Simulation summary

crystal, space group, case, method, remark, result
CuGePS, R3m, +2.25% shear strain between [1-100] and [11-20], r²SCAN, -, density of states within about 0.2 eV of the Fermi level 0.046 states/eV per atom; energy relative to the unstrained cell 1.313 meV/atom; shear stress 0.990 GPa
FePdAl₂, P4/mmm, -, DFT-LDA, -, density of states within about 0.2 eV of the Fermi level 0.281 states/eV per atom; mean Fermi velocity 4.895 10⁵ m/s
Pt₃Si, Pm3̄m, -, r²SCAN, -, "density of states within about 0.2 eV of the Fermi level 0.348 states/eV per atom; mean Fermi velocity 3.425 10⁵ m/s; Drude plasma energy (mean over directions) 2.851 eV; resistivity times mean free path, ρλ (mean over directions) 23.29 10⁻¹⁶ Ω m²"
AgAlF6, R-3, -, PBEsol+SOC, "doubtful: a missing or small moment may come from starting with too little spin, or none", density of states within about 0.2 eV of the Fermi level 1.317 states/eV per atom
HfIr₂Zn, Fm3̄m, -, r²SCAN, -, "density of states within about 0.2 eV of the Fermi level 0.096 states/eV per atom; Drude plasma energy (mean over directions) 2.412 eV; resistivity times mean free path, ρλ (mean over directions) 60.67 10⁻¹⁶ Ω m²"
LaCaNiCu, Amm2, -, DFT-LDA, -, density of states within about 0.2 eV of the Fermi level 0.720 states/eV per atom
D019 WCo3, P63/mmc, +3% biaxial strain in the (10-10) plane, r2SCAN+rVV10, -, density of states within about 0.2 eV of the Fermi level 0.531 states/eV per atom; spin polarisation near the Fermi level 3.91 %; largest spin moment on one atom 1.000 μB
Hg₃Zn₂Al, Cmmm, -, r²SCAN, -, density of states within about 0.2 eV of the Fermi level 0.291 states/eV per atom
Ca2LaSe3, Immm, -, HSE, -, density of states within about 0.2 eV of the Fermi level 0.286 states/eV per atom; shear modulus (Hill average) 35.02 GPa; Young's modulus (Hill average) 87.42 GPa; Poisson's ratio (Hill average) 0.248; longitudinal speed of sound in a polycrystal 4.713 km/s; transverse speed of sound in a polycrystal 2.728 km/s
AuGeTe₄, C2/m, +2.4% biaxial strain in the (010) plane, GGA-PBEsol, -, "density of states within about 0.2 eV of the Fermi level 0.535 states/eV per atom; mean in-plane stress, positive in tension 1.899 GPa"
Pt₄AgTiCu₄, Pmmm, -4.5% biaxial strain in the (100) plane, HSE, -, "density of states within about 0.2 eV of the Fermi level 0.289 states/eV per atom; energy relative to the unstrained cell 34.95 meV/atom; mean in-plane stress, positive in tension -8.750 GPa"
Hf₂Si, I4/mcm, +1% uniaxial strain along [110], AM05, -, "density of states within about 0.2 eV of the Fermi level 0.402 states/eV per atom; energy relative to the unstrained cell 1.331 meV/atom; uniaxial stress, positive in tension 2.365 GPa"
ZrAg5Ga, P4/mmm, -, SCAN+rVV10, -, density of states within about 0.2 eV of the Fermi level 0.674 states/eV per atom
Mo₅RuCuAl, Pmm2, -, r²SCAN, -, density of states within about 0.2 eV of the Fermi level 0.540 states/eV per atom
Ba₂Mg₃In, R3̄m, -, AM05, -, density of states within about 0.2 eV of the Fermi level 0.835 states/eV per atom
PdAuCu₂, R3m, -, N12, -, density of states within about 0.2 eV of the Fermi level 0.373 states/eV per atom; mean Fermi velocity 7.856 10⁵ m/s
Hf₂ZnIn, P4/mmm, -, rev-vdW-DF2, -, density of states within about 0.2 eV of the Fermi level 0.820 states/eV per atom; mean Fermi velocity 3.263 10⁵ m/s
SiIn, Cm, on the lattice of SiSn, r2SCAN-L, doubtful, density of states within about 0.2 eV of the Fermi level 0.396 states/eV per atom
InSb₃P₂As₂, Cm, -, GGA-PBEsol, -, density of states within about 0.2 eV of the Fermi level 0.294 states/eV per atom
ZnNi₂Sb, Fm3̄m, -, GGA-PBEsol, -, density of states within about 0.2 eV of the Fermi level 0.353 states/eV per atom; mean Fermi velocity 6.902 10⁵ m/s; shear modulus (Hill average) 29.74 GPa; Young's modulus (Hill average) 83.69 GPa; elastic constant C11 169.9 GPa; elastic constant C12 140.2 GPa
LaHfNi₂Ge₂, P3̄m1, -, r²SCAN, -, "density of states within about 0.2 eV of the Fermi level 0.516 states/eV per atom; Drude plasma energy (mean over directions) 3.460 eV; Drude plasma energy (in the basal plane) 3.413 eV; Drude plasma energy (along c) 3.552 eV; resistivity times mean free path, ρλ (mean over directions) 17.79 10⁻¹⁶ Ω m²; resistivity times mean free path, ρλ (in the basal plane) 18.26 10⁻¹⁶ Ω m²"
V₄NiGa, Cmmm, -, HISS, -, density of states within about 0.2 eV of the Fermi level 0.689 states/eV per atom
fluorite-type PtSn2, Fm-3m, +1.2% biaxial strain in the (110) plane, r²SCAN, -, "density of states within about 0.2 eV of the Fermi level 0.322 states/eV per atom; mean Fermi velocity 9.169 10⁵ m/s; energy relative to the unstrained cell 2.680 meV/atom; mean in-plane stress, positive in tension 1.602 GPa"
PdAl, Pm3̄m, on the lattice of PdCu, GGA-PBEsol, -, density of states within about 0.2 eV of the Fermi level 0.301 states/eV per atom; mean Fermi velocity 10.62 10⁵ m/s